Simulation summary

At the r2SCAN level, the (210) surface of RhSbS (P213) (ending in S over S and 2 Rh, from the bulk band edges) shows an E_vac − E_CBM of 4.28 eV.
According to r²SCAN with HSE06 band edges, S vacancy in ZrP2S6 (P42/m) (site 4j at 0.18 0.84 0, in the growth that favours it most) (remark: From another starting structure this defect rearranged the whole cell, so a lower form exists, its energies are upper limits, and its levels may be wrong) has a ΔHf (EF = E_VBM + Eg/2) of 0.68 eV.
At the r²SCAN with HSE06 band edges level, Cl on O's site in Sr3GeO5 (P4/ncc) (site 4c at 0.25 0.25 0.29, in the growth that favours it most) (remark: further charges may be stable) shows a charge-state +1 formation energy (EF at the VB maximum) of -2.50 eV.
According to r²SCAN+rVV10, a neutral arsenic monovacancy in In4AsP3 (P-43m, #215) (As-rich growth conditions) has a defect formation energy of 3.09 eV.
At the HSE06 level, the (20-1) surface of Bi2WO6 (C2/m) (ending in O over O and Bi, from the bulk band edges) shows an ionization energy of 7.48 eV.
At the HSE06 level, Si on Hf's site next to Ti on Hf's site in monoclinic HfO2 (P21/c) (remark: the host may rearrange around Si_Hf–Ti_Hf(+2)) shows a binding energy of the complex ((Si_Hf-Ti_Hf)[2+] from Si_Hf[+] + Ti_Hf[+], energy cost of separating the pair) of 0.42 eV.
According to r²SCAN+rVV10, the (001) surface of BaSr2SnO (P4/mmm) (ending in BaSn over Sr2O) has a vacuum work function of 2.99 eV.
At the r2SCAN level, ZnSnF6 (R-3) shows an E above hull of 0.0 meV/atom, an E_coh per atom of 3.94 eV/atom, a mass per unit volume of 4.66 g cm⁻³ and a DFT+SOC formation energy of -2.685 eV/atom.